{"formula": "Rh2Sb (rhodium antimonide)", "sg": "Pnma, No. 62", "case": "(100) face, 8.5 Å thick film", "xc": "GGA-PBEsol", "E_surf [J/m²]": 1.44}
{"formula": "CrMoCN(11-20)", "sg": "P-3m1, No. 164", "case": "4.1 Å thick film", "xc": "LDA", "remark": "doubtful: it includes the strain energy of another functional's geometry", "E_surf [J/m²]": 3.51}
{"formula": "PdNi4 intermetallic", "sg": "C2/m, No. 12", "case": "(100) face, 7.2 Å thick film", "xc": "rMS-RPBEl", "remark": "doubtful: it includes the strain energy of another functional's geometry", "E_surf [J/m²]": 1.98}
{"formula": "AgCu9", "sg": "P4/mmm", "case": "(110) surface, 3.7 Å film", "xc": "r²SCAN+D3(BJ)-ATM", "remark": "doubtful: it includes the strain energy of another functional's geometry", "E_surf [J/m²]": 1.82}
{"formula": "TiMoAl4 intermetallic", "sg": "Imma, No. 74", "case": "(001) face, 12.1 Å thick film", "xc": "MACE-MPA-0 (machine-learned potential)", "E_surf [J/m²]": 1.64}
{"formula": "LaRhPdSi2 (lanthanum rhodium palladium silicide)", "sg": "I-4m2, No. 119", "case": "(100) face, 4.1 Å thick film", "xc": "GGA-PBEsol", "E_surf [J/m²]": 1.59}
{"formula": "U2AsN2", "sg": "P-3m1", "case": "(11-20) surface, 5.7 Å film", "xc": "MACE-MPA-0 (machine-learned potential)", "E_surf [J/m²]": 1.29}
{"formula": "Sc8FeCu2 intermetallic", "sg": "C2/m, No. 12", "case": "(110) face, 8.9 Å thick film", "xc": "HSE06", "remark": "doubtful: it includes the strain energy of another functional's geometry", "E_surf [J/m²]": 1.55}
{"formula": "PdNiGe", "sg": "P-62m", "case": "(10-10) surface, 21.5 Å film", "xc": "r²SCAN", "E_surf [J/m²]": 1.61}
{"formula": "Hf2NiP", "sg": "P21/m", "case": "(010) surface, 7.1 Å film", "xc": "MS0", "remark": "doubtful: it includes the strain energy of another functional's geometry", "E_surf [J/m²]": 2.26}
{"formula": "hcp Ba(10-10)", "case": "15.0 Å thick film", "xc": "optB88-vdW", "remark": "doubtful: it includes the strain energy of another functional's geometry", "E_surf [J/m²]": 0.42}
{"formula": "MoCoGa intermetallic", "sg": "F-43m, No. 216", "case": "(110) face, 5.9 Å thick film", "xc": "mBEEF", "remark": "doubtful: it includes the strain energy of another functional's geometry", "E_surf [J/m²]": 2.63}
{"formula": "SrMgTiPt2 intermetallic", "sg": "I-4m2, No. 119", "case": "(100) face, 6.4 Å thick film", "xc": "r²SCAN", "E_surf [J/m²]": 1.21}
{"formula": "Sc2CoAl3", "sg": "P63/mmc", "case": "(10-10) surface, 4.5 Å film", "xc": "r²SCAN", "E_surf [J/m²]": 1.54}
{"formula": "Cu3In intermetallic", "sg": "I4/mmm, No. 139", "case": "(100) face, 5.7 Å thick film", "xc": "HSE06", "remark": "doubtful: it includes the strain energy of another functional's geometry", "E_surf [J/m²]": 1.15}
{"formula": "VPd7", "sg": "I4/mmm", "case": "(100) surface, 7.7 Å film", "xc": "SevenNet-l3i5 (machine-learned potential)", "E_surf [J/m²]": 1.28}
{"formula": "Sc2CrH6 (scandium chromium hydride)", "sg": "Fm-3m, No. 225", "case": "(111) face, 15.0 Å thick film", "xc": "HISS", "remark": "doubtful: it includes the strain energy of another functional's geometry", "E_surf [J/m²]": 1.10}
{"formula": "TiNiGeSi(100)", "sg": "Pmn21, No. 31", "case": "3.8 Å thick film", "xc": "r²SCAN", "E_surf [J/m²]": 1.31}
{"formula": "TiV2C2 (titanium vanadium carbide)", "sg": "R-3m, No. 166", "case": "(11-20) face, 7.3 Å thick film", "xc": "HSE03", "remark": "doubtful: it includes the strain energy of another functional's geometry", "E_surf [J/m²]": 3.55}
{"formula": "Li2MgZnN2 (lithium magnesium zinc nitride)", "sg": "R3m, No. 160", "case": "(11-20) face, 3.5 Å thick film", "xc": "PET-OMat-S (machine-learned potential)", "E_surf [J/m²]": 0.94}
{"formula": "Zr3Co2PtAl3 intermetallic", "sg": "P-62m, No. 189", "case": "(10-10) face, 12.0 Å thick film", "xc": "HSE03", "remark": "doubtful: it includes the strain energy of another functional's geometry", "E_surf [J/m²]": 2.21}
{"formula": "Rb2NiAs2 (rubidium nickel arsenide)", "sg": "Cmcm, No. 63", "case": "(100) face, 13.5 Å thick film", "xc": "PET-MAD-S 1.6 (machine-learned potential)", "E_surf [J/m²]": 0.33}
{"formula": "GaAl2As3 (gallium aluminum arsenide)", "sg": "P3m1, No. 156", "case": "(11-20) face, 8.0 Å thick film", "xc": "MS2", "remark": "doubtful: it includes the strain energy of another functional's geometry", "E_surf [J/m²]": 0.82}
{"formula": "SrCuAs (strontium copper arsenide)", "sg": "P63/mmc, No. 194", "case": "(11-20) face, 8.4 Å thick film", "xc": "PET-MAD-S 1.6 (machine-learned potential)", "E_surf [J/m²]": 0.97}
{"formula": "NbW8 intermetallic", "sg": "I4/mmm, No. 139", "case": "(100) face, 9.5 Å thick film", "xc": "HSE12", "remark": "doubtful: it includes the strain energy of another functional's geometry", "E_surf [J/m²]": 4.68}
{"formula": "δ-Al3Ni2(11-20)", "sg": "P-3m1, No. 164", "case": "4.0 Å thick film", "xc": "r²SCAN+rVV10", "E_surf [J/m²]": 2.05}
{"formula": "NdOBr(100)", "sg": "P4/nmm, No. 129", "case": "4.0 Å thick film", "xc": "r²SCAN", "E_surf [J/m²]": 0.47}
{"formula": "SrV2O6", "sg": "C2/c", "case": "(001) surface, 11.2 Å film", "xc": "vdW-DF2", "remark": "doubtful: it includes the strain energy of another functional's geometry", "E_surf [J/m²]": 0.44}
{"formula": "MnNiSn intermetallic", "sg": "F-43m, No. 216", "case": "(110) face, 6.1 Å thick film", "xc": "GGA-PBEsol", "E_surf [J/m²]": 1.58}
{"formula": "CsK2CdF5 (cesium potassium cadmium fluoride)", "sg": "Immm, No. 71", "case": "(100) face, 8.7 Å thick film", "xc": "GGA-PBEsol", "E_surf [J/m²]": 0.27}
{"formula": "V2GaC (vanadium gallium carbide)", "sg": "P63/mmc, No. 194", "case": "(10-10) face, 7.5 Å thick film", "xc": "GGA-PBEsol", "E_surf [J/m²]": 3.23}
{"formula": "Fe3Co4Ge2 (iron cobalt germanide)", "sg": "P-3m1, No. 164", "case": "(0001) face, 14.8 Å thick film", "xc": "PET-OMat-S (machine-learned potential)", "E_surf [J/m²]": 2.18}